## Ag<sub>2</sub>CuSn (Fm-3m)
r2SCAN results
softest optical mode frequency at q = 0 (negative if unstable): 72.85 1/cm

## Ag<sub>2</sub>BaF<sub>2</sub>SrTe<sub>2</sub> (P4mm)
PET-MAD-S 1.6 (machine-learned potential) results
modulus of rigidity (Hill average): 22.32 GPa
Young's modulus (Voigt–Reuss–Hill average): 58.06 GPa
C11: 94.09 GPa
C12: 28.12 GPa
C13: 37.38 GPa
C33: 54.47 GPa

## CuVO3 (Im-3), +0.8% biaxial strain in the (111) plane
r2SCAN results
average DOS within approximately ±0.4 eV of the Fermi level: 0.508 states/eV per atom
strain-induced change in total energy: 1.246 meV atom⁻¹
half-trace of the in-plane stress tensor (compression negative): 2.946 GPa

## As<sub>4</sub>Cd<sub>2</sub>GeSn (Fmm2)
r2SCAN results
average DOS within approximately ±0.4 eV of the Fermi level: 0.128 states/eV per atom

## B<sub>2</sub>GaLuO<sub>6</sub> (R-3)
r2SCAN results
lattice parameter along the a axis: 4.739 Å
lattice constant c: 15.29 Å
mass density: 6.069 g cm⁻³
average nearest-neighbor distance: 1.527 Å
minimum first-shell distance around O: 1.379 Å
distance from O to its farthest first-shell neighbor: 1.379 Å

## BaCaAl4O8 (Pm)
PET-OMat-S (machine-learned potential) results
cell volume per atom: 12 Å³/atom

## CdCu (P4/mmm)
PBEsol results
mass density: 9.463 g cm⁻³
average nearest-neighbor distance: 2.718 Å
lattice parameter along the a axis: 3.171 Å
lattice constant c: 3.071 Å
mean distance between the cadmium site and the 12 closest atoms: 2.852 Å

## BaNa<sub>2</sub>Se<sub>4</sub>Si (I-42m)
PET-OMat-S (machine-learned potential) results
remark: without LO-TO splitting
maximum zone-center phonon frequency (no LO-TO splitting): 390 1/cm

## NiO<sub>6</sub>Sc<sub>2</sub>V (P2<sub>1</sub>/c)
r2SCAN results
magnetic moment: 0.3 Bohr magnetons per atom

## Hf3TaSn2 (P-3m1)
r2SCAN results
calculated bandgap energy: 0.0 eV

## SrAl2SnO6 (R32)
r2SCAN results
calculated min. direct gap: 1.272 eV

## Al<sub>2</sub>Ga<sub>2</sub>N<sub>3</sub>P (Cm)
r2SCAN results
minimum first-shell distance around N: 1.919 Å
distance from N to its farthest first-shell neighbor: 2.140 Å